* Y2Ir2Ga3 (C2/m): DFT-r2SCAN elastic stiffness C44 82.7 GPa, elastic stiffness C55 63.9 GPa, elastic stiffness C66 35.3 GPa, elastic stiffness C15 8.2 GPa, elastic stiffness C25 -6.2 GPa, elastic stiffness C35 31.8 GPa
* orthorhombic Ti$_{2}$CrGe$_{6}$ (No. 21): DFT-r2SCAN elastic stiffness C11 226 GPa, elastic stiffness C12 36.7 GPa, elastic stiffness C13 42.7 GPa, elastic stiffness C22 221 GPa, elastic stiffness C23 46.3 GPa, elastic stiffness C33 280 GPa
* Fe2Ni3Pt2 (C2/m): DFT-r2SCAN elastic stiffness C46 3.5 GPa
* monoclinic Ba$_{2}$Zn$_{2}$P$_{2}$O (No. 12): DFT-r2SCAN elastic stiffness C46 5.5 GPa
* monoclinic Ce(OH)$_{2}$Cl (No. 11): r²SCAN+U elastic stiffness C46 1.4 GPa
* C10H10F2O4S2 (P-1): r²SCAN+rVV10 elastic stiffness C45 -1.0 GPa, elastic stiffness C46 -0.9 GPa, elastic stiffness C56 -0.2 GPa
* TbCl2F (C2/c): DFT-r2SCAN elastic stiffness C46 -16.2 GPa
* Ta2Nb5V (I4/mmm): DFT-r2SCAN elastic stiffness C11 232 GPa, elastic stiffness C12 152 GPa, elastic stiffness C13 125 GPa, elastic stiffness C33 241 GPa, elastic stiffness C44 34.2 GPa, elastic stiffness C66 56.9 GPa
* orthorhombic PrZn$_{2}$ (No. 74): DFT-r2SCAN elastic stiffness C11 125 GPa, elastic stiffness C12 34.9 GPa, elastic stiffness C13 40.7 GPa, elastic stiffness C22 93.9 GPa, elastic stiffness C23 43.0 GPa, elastic stiffness C33 63.0 GPa
* triclinic C$_{30}$H$_{30}$N$_{2}$O$_{16}$Y$_{2}$ (No. 2): r²SCAN+rVV10 elastic stiffness C24 3.7 GPa, elastic stiffness C25 0.4 GPa, elastic stiffness C26 10.4 GPa, elastic stiffness C34 -2.8 GPa, elastic stiffness C35 2.1 GPa, elastic stiffness C36 -11.3 GPa
* Ba2ErRuO6 (Fm-3m): DFT-r2SCAN elastic stiffness C11 312 GPa, elastic stiffness C12 75.4 GPa, elastic stiffness C44 74.3 GPa
* orthorhombic Ti$_{4}$PN$_{2}$ (No. 63): DFT-r2SCAN elastic stiffness C11 338 GPa, elastic stiffness C12 159 GPa, elastic stiffness C13 150 GPa, elastic stiffness C22 293 GPa, elastic stiffness C23 162 GPa, elastic stiffness C33 362 GPa
* Hf3Zr (Imm2): DFT-r2SCAN elastic stiffness C44 54.2 GPa, elastic stiffness C55 55.6 GPa, elastic stiffness C66 54.0 GPa
* orthorhombic Ba$_{6}$Ge$_{5}$N$_{2}$ (No. 59): DFT-r2SCAN elastic stiffness C44 16.9 GPa, elastic stiffness C55 21.6 GPa, elastic stiffness C66 27.2 GPa
* monoclinic ZrPtSi$_{3}$ (No. 10): DFT-r2SCAN elastic stiffness C11 239 GPa, elastic stiffness C12 98.3 GPa, elastic stiffness C13 128 GPa, elastic stiffness C22 207 GPa, elastic stiffness C23 117 GPa, elastic stiffness C33 297 GPa
* orthorhombic HfMoGa (No. 74): DFT-r2SCAN elastic stiffness C11 297 GPa, elastic stiffness C12 97.7 GPa, elastic stiffness C13 123 GPa, elastic stiffness C22 268 GPa, elastic stiffness C23 135 GPa, elastic stiffness C33 259 GPa
* LaRh3Ge2 (P6/mmm): DFT-r2SCAN elastic stiffness C11 271 GPa, elastic stiffness C12 82.9 GPa, elastic stiffness C13 112 GPa, elastic stiffness C33 330 GPa, elastic stiffness C44 78.8 GPa
* orthorhombic Ba$_{3}$Au$_{4}$Ga$_{4}$ (No. 71): DFT-r2SCAN elastic stiffness C11 74.0 GPa, elastic stiffness C12 33.0 GPa, elastic stiffness C13 44.8 GPa, elastic stiffness C22 86.2 GPa, elastic stiffness C23 51.4 GPa, elastic stiffness C33 82.8 GPa
* orthorhombic KSrNb$_{2}$O$_{6}$F (No. 71): DFT-r2SCAN elastic stiffness C44 35.5 GPa, elastic stiffness C55 16.0 GPa, elastic stiffness C66 67.1 GPa
* trigonal PbAs$_{2}$O$_{6}$ (No. 162): DFT-r2SCAN elastic stiffness C11 289 GPa, elastic stiffness C12 115 GPa, elastic stiffness C13 67.4 GPa, elastic stiffness C33 158 GPa, elastic stiffness C44 45.9 GPa, elastic stiffness C15 20.8 GPa
* orthorhombic BaYAuS$_{3}$ (No. 63): DFT-r2SCAN elastic stiffness C11 116 GPa, elastic stiffness C12 41.2 GPa, elastic stiffness C13 19.2 GPa, elastic stiffness C22 89.5 GPa, elastic stiffness C23 29.5 GPa, elastic stiffness C33 109 GPa
* rhombohedral BaMnMo$_{2}$O$_{8}$ (No. 148): r²SCAN+U elastic stiffness C15 -3.6 GPa
* triclinic Ta$_{3}$S$_{5}$ (No. 1): DFT-r2SCAN elastic stiffness C11 233 GPa, elastic stiffness C12 51.1 GPa, elastic stiffness C13 58.7 GPa, elastic stiffness C22 153 GPa, elastic stiffness C23 52.1 GPa, elastic stiffness C33 205 GPa
* monoclinic NaNbO$_{2}$F$_{2}$ (No. 14): DFT-r2SCAN elastic stiffness C11 53.3 GPa, elastic stiffness C12 27.6 GPa, elastic stiffness C13 37.2 GPa, elastic stiffness C22 104 GPa, elastic stiffness C23 28.8 GPa, elastic stiffness C33 122 GPa